First-principles data

ωB97M-V//ωB97X-D3(BJ) gives the gas-phase dissociation SeMe(NiPr2)⁺ → SeMe + NiPr2⁺ (rearranged) (remark: not checked against measurements; the ion is at best metastable) a reaction energy for dissociation at 0 K of -0.49 eV.
ωB97M-V//ωB97X-D3(BJ) predicts that the gas-phase dissociation YCp2Br⁻ → YCpBr + Cp⁻ (remark: not checked against measurements) has a reaction energy for dissociation at 0 K of 3.32 eV.
ωB97M-V//ωB97X-D3(BJ) predicts that the gas-phase dissociation WCl5(NEt2)⁺ → WCl5 + NEt2⁺ (rearranged) (remark: not checked against measurements; the ion is at best metastable) has a reaction energy for dissociation at 0 K of -1.60 eV.
ωB97M-V//ωB97X-D3(BJ) predicts that the gas-phase dissociation WCl5(NHtBu)⁺ → WCl4(NHtBu) + Cl⁺ (remark: not checked against measurements; the ion is at best metastable) has a reaction energy for dissociation at 0 K of 5.94 eV.
ωB97M-V//ωB97X-D3(BJ) gives the gas-phase dissociation Fe(C2Me2)(CO)4⁺ → Fe(CO)4⁺ + MeC≡CMe (C2Me2: 2-butyne) (remark: not checked against measurements; far from the other functionals; the double hybrid and the other functionals disagree; a ground state's spin is unsure) a reaction energy for dissociation at 0 K of 1.25 eV.
ωB97M-V//ωB97X-D3(BJ) predicts that the gas-phase dissociation MnCp(CO)2(OH2)⁻ (in loosely held pieces) → Mn(CO)2(OH2)⁻ (as loosely held pieces) + Cp (remark: not checked against measurements; the double hybrid and the other functionals disagree; a ground state's spin is unsure; spin-contaminated) has a reaction energy for dissociation at 0 K of 4.23 eV.
ωB97M-V//ωB97X-D3(BJ) gives the gas-phase dissociation Co(acac)(C2H4)⁻ → Co(C2H4) + acac⁻ (acac: acetylacetonato) (remark: not checked against measurements; a ground state's spin is unsure; spin-contaminated) a reaction energy for dissociation at 0 K of 2.18 eV.
ωB97M-V//ωB97X-D3(BJ) predicts that the gas-phase dissociation In(OH)(Me-amd)2⁺ → In(Me-amd)2 + OH⁺ (Me-amd: N,N'-dimethylacetamidinato) (remark: not checked against measurements) has a reaction energy for dissociation at 0 K of 9.91 eV.
ωB97M-V//ωB97X-D3(BJ) gives the gas-phase dissociation AlMe2(hmds)⁺ → AlMe(hmds)⁺ (rearranged) + CH3 (hmds: bis(trimethylsilyl)amido) (remark: not checked against measurements) a reaction energy for dissociation at 0 K of 0.99 eV.
ωB97M-V//ωB97X-D3(BJ) gives the gas-phase dissociation Se(tBu)2⁺ → Se(tBu) + tBu⁺ (remark: not checked against measurements) a reaction energy for dissociation at 0 K of 1.29 eV.
ωB97M-V//ωB97X-D3(BJ) gives the gas-phase dissociation SbMe2(NEtMe)⁺ → SbMe(NEtMe)⁺ + CH3 (remark: not checked against measurements) a reaction energy for dissociation at 0 K of 1.63 eV.
ωB97M-V//ωB97X-D3(BJ) predicts that the gas-phase dissociation NbPhCl4⁺ → NbPhCl3 + Cl⁺ (remark: not checked against measurements) has a reaction energy for dissociation at 0 K of 7.30 eV.
ωB97M-V//ωB97X-D3(BJ) predicts that the gas-phase dissociation LaH(iPr)2⁺ → LaH(iPr)⁺ + iPr (remark: not checked against measurements) has a reaction energy for dissociation at 0 K of 1.01 eV.
ωB97M-V//ωB97X-D3(BJ) predicts that the gas-phase dissociation WCl5(thf)⁺ → WCl5 + THF⁺ (thf: tetrahydrofuran) (remark: not checked against measurements; far from the other functionals) has a reaction energy for dissociation at 0 K of 2.20 eV.
ωB97M-V//ωB97X-D3(BJ) gives the gas-phase dissociation Zr(SiH3)(NMe2)3⁻ → Zr(NMe2)3⁻ + SiH3 (remark: not checked against measurements) a reaction energy for dissociation at 0 K of 3.03 eV.
ωB97M-V//ωB97X-D3(BJ) predicts that the gas-phase dissociation MnCp(CO)(N2)⁻ → Mn(CO)(N2)⁻ + Cp (remark: not checked against measurements; spin-contaminated; a ground state's spin is unsure) has a reaction energy for dissociation at 0 K of 3.54 eV.